Simulation summary

r²SCAN gives intermetallic CoZnSn [No. 62] a number of electrons in occupied 5p states per Sn atom of 3.2 and an EF-referenced center of mass of the occupied Sn 5p partial DOS of -3.44 eV. r²SCAN+rVV10 predicts that BaInAs (barium indium arsenide) [No. 62] has a number of electrons in occupied 5p states per Ba atom of 6.0, an EF-referenced center of mass of the occupied Ba 5p partial DOS of -14.16 eV, a number of electrons in occupied 5s states per In atom of 1.2, an EF-referenced center of mass of the occupied In 5s partial DOS of -6.33 eV, a number of electrons in occupied 5p states per In atom of 2.1 and a number of electrons in occupied 4s states per As atom of 1.7. r²SCAN gives Ba2SmReO6 [Fm-3m] a number of electrons in occupied 5p states per Ba atom of 5.9, an EF-referenced center of mass of the occupied Ba 5p partial DOS of -13.47 eV, a number of electrons in occupied 5d states per Sm atom of 1.4, an EF-referenced center of mass of the occupied Sm 5d partial DOS of -4.71 eV, a number of electrons in occupied 5d states per Re atom of 4.3 and an EF-referenced center of mass of the occupied Re 5d partial DOS of -5.04 eV. r²SCAN gives intermetallic Ta4Rh5In [No. 123] a number of electrons in occupied 5p states per In atom of 2.2 and an EF-referenced center of mass of the occupied In 5p partial DOS of -4.13 eV. r²SCAN predicts that intermetallic LaMg2In2 [No. 129] has a number of electrons in occupied 5p states per In atom of 2.9 and an EF-referenced center of mass of the occupied In 5p partial DOS of -1.82 eV. r²SCAN predicts that intermetallic ZnIn8Sn2 [No. 12] has a number of electrons in occupied 3d states per Zn atom of 10, an EF-referenced center of mass of the occupied Zn 3d partial DOS of -7.54 eV, a number of electrons in occupied 5s states per In atom of 1.4, an EF-referenced center of mass of the occupied In 5s partial DOS of -4.58 eV, a number of electrons in occupied 5p states per In atom of 1.8 and an EF-referenced center of mass of the occupied In 5p partial DOS of -3.65 eV. r²SCAN+rVV10 gives Y6AlSb2 (yttrium aluminum antimonide) [No. 189] a number of electrons in occupied 4d states per Y atom of 2.1, an EF-referenced center of mass of the occupied Y 4d partial DOS of -1.86 eV, a number of electrons in occupied 3p states per Al atom of 2.5, an EF-referenced center of mass of the occupied Al 3p partial DOS of -1.65 eV, a number of electrons in occupied 5s states per Sb atom of 1.5 and an EF-referenced center of mass of the occupied Sb 5s partial DOS of -10.05 eV. r²SCAN predicts that LiTaO3 (lithium tantalum oxide) [No. 62] has a number of electrons in occupied 5d states per Ta atom of 2.3, a centre of gravity of the occupied Ta 5d states with respect to the top of the valence band of -3.46 eV, a number of electrons in occupied 2p states per O atom of 5.0 and a centre of gravity of the occupied O 2p states with respect to the top of the valence band of -1.99 eV. r²SCAN gives intermetallic La4CoSn2 [No. 11] a number of electrons in occupied 5s states per Sn atom of 1.4, an EF-referenced center of mass of the occupied Sn 5s partial DOS of -7.09 eV, a number of electrons in occupied 5p states per Sn atom of 3.0 and an EF-referenced center of mass of the occupied Sn 5p partial DOS of -1.72 eV. r²SCAN predicts that Cs3Rb2KF6 (cesium rubidium potassium fluoride) [No. 12] has a number of electrons in occupied 2p states per F atom of 5.8 and a centre of gravity of the occupied F 2p states with respect to the top of the valence band of -0.39 eV. r²SCAN+rVV10 gives Tl3RhO3 (thallium rhodium oxide) [No. 11] a number of electrons in occupied 2p states per O atom of 4.9 and an EF-referenced center of mass of the occupied O 2p partial DOS of -4.11 eV. r²SCAN+rVV10 gives C16H16N2O2Pd [P21/c] a number of electrons in occupied 2p states per N atom of 3.4, a centre of gravity of the occupied N 2p states with respect to the top of the valence band of -5.63 eV, a number of electrons in occupied 1s states per H atom of 0.7, a centre of gravity of the occupied H 1s states with respect to the top of the valence band of -6.28 eV, a number of electrons in occupied 4d states per Pd atom of 8.6 and a centre of gravity of the occupied Pd 4d states with respect to the top of the valence band of -2.16 eV. r²SCAN+rVV10 predicts that C17H18OS2 [Iba2] has a number of electrons in occupied 2p states per C atom of 2.9, a centre of gravity of the occupied C 2p states with respect to the top of the valence band of -4.80 eV, a number of electrons in occupied 1s states per H atom of 0.7, a centre of gravity of the occupied H 1s states with respect to the top of the valence band of -5.46 eV, a number of electrons in occupied 2p states per O atom of 4.6 and a centre of gravity of the occupied O 2p states with respect to the top of the valence band of -3.60 eV. r²SCAN+U gives CuV6O15 (copper vanadium oxide) [No. 1] a number of electrons in occupied 3d states per Cu atom of 9.3, an EF-referenced center of mass of the occupied Cu 3d partial DOS of -2.18 eV, a number of electrons in occupied 3d states per V atom of 2.9, an EF-referenced center of mass of the occupied V 3d partial DOS of -4.85 eV, a number of electrons in occupied 2p states per O atom of 4.8 and an EF-referenced center of mass of the occupied O 2p partial DOS of -4.36 eV. r²SCAN+rVV10 gives (NH3OH)2SiF6·2H2O [No. 15] a number of electrons in occupied 2p states per N atom of 3.6, a centre of gravity of the occupied N 2p states with respect to the top of the valence band of -6.68 eV, a number of electrons in occupied 1s states per H atom of 0.4, a centre of gravity of the occupied H 1s states with respect to the top of the valence band of -6.34 eV, a number of electrons in occupied 3p states per Si atom of 0.6 and a centre of gravity of the occupied Si 3p states with respect to the top of the valence band of -4.79 eV. r²SCAN gives intermetallic Mg6AgIn5 [No. 65] a number of electrons in occupied 4d states per Ag atom of 9.8, an EF-referenced center of mass of the occupied Ag 4d partial DOS of -5.25 eV, a number of electrons in occupied 5s states per In atom of 1.5, an EF-referenced center of mass of the occupied In 5s partial DOS of -5.49 eV, a number of electrons in occupied 5p states per In atom of 2.9 and an EF-referenced center of mass of the occupied In 5p partial DOS of -2.96 eV.